Computed values

Sc2Al3Ge (space group R-3m) by HSE06 → calculated band gap 0.00 eV
ZrSiC2 (space group P3m1), -1.2% biaxial strain in the (0001) plane by AM05 → energy relative to the unstrained cell 2.709 meV/atom, mean in-plane stress, positive in tension -2.693 GPa
Bi3S3Te2 (space group I4/mmm) by HSE06+D3(BJ) → calculated band gap 0.00 eV
zinc-blende AlP (space group F-43m) by LDA → calculated band gap 1.42 eV; vs experimental value: band gap 2.45 eV (300 K)